Simulation summary

compound; functional; remark; H(TS) − H(separated reactants) at 298 K on the singlet (S = 0) surface [kJ/mol]
addition WO2Cl2(g) + CH3OH(g) → WO(CH3O)(OH)Cl2(g); PBE0-D3(BJ)//ωB97X-D3(BJ); not checked against measurements; 29.9